Calculated properties

HSE06 predicts that neutral antisite silicon on the chromium sublattice (Si_Cr) in a sheet of CrSiTe₃ (chromium silicon telluride) (periodic cell with 30 atoms) (remark: doubtful: the step to a band edge, which was taken from another method's bands, may not hold here) has an ionization energy of 4.72 eV.
TPSS predicts that the (110) surface of Na2PtH6 [Fm-3m] (10.2 Å film) (remark: doubtful: it includes the strain energy of another functional's geometry) has a surface energy of 0.24 J/m2.
HSE06 gives La₂ScInO₆ [P2₁/c] (remark: doubtful: it includes the strain energy of another functional's geometry) an energy of mixing from LaInO3 and LaScO3 in the Pnma structure of -1.079 meV/atom.
PBE predicts that MgSnAs₂(112̄0) surface [R3m] (thickness t = 4.3 Å) has an ionization energy of 5.39 eV.
PBE+D3 predicts that a neutral cadmium vacancy (V_Cd) in ordered Mg₀.₅Cd₀.₅SnO₃ [R3] (periodic cell with 40 atoms) has a net spin moment of the cell of 1.999 μB and a largest spin moment on one atom of 0.309 μB.
PBE gives MnVO₄(001) surface [P2₁/c] (thickness t = 9.8 Å) a mean distance to the nearest neighbour of 1.812 Å, a distance between the film's outermost nuclei of 8.962 Å and a shortest distance between two atoms of 1.723 Å.
LDA gives a sheet of WSTe [R3m] (1 layer) a calculated band gap of 1.29 eV.
PBEsol gives O3-type sodium cobalt oxide(112̄0) surface (thickness t = 8.7 Å) a work function of 3.28 eV.
PET-MAD-S 1.6 (machine-learned potential) gives Te₃CrO₁₂ [Pmm2] a volume of 13.2 Å³/atom.
r²SCAN+D3(BJ) gives the (010) face of AlNbO₄ (aluminum niobate) [Pbcn] (thickness t = 11.3 Å) (remark: doubtful: it includes the strain energy of another functional's geometry) a surface energy of 1.44 J/m2.
HSEsol gives Si2GeO6 [C222] (remark: doubtful: it includes the strain energy of another functional's geometry) an energy of mixing from SiO2 and GeO2 in the P6222 structure of 2.796 meV/atom.
r²SCAN+D3(BJ) gives Sn3GeSe8 [P2/m] (remark: doubtful) a mean electron mass of 0.37 m_e.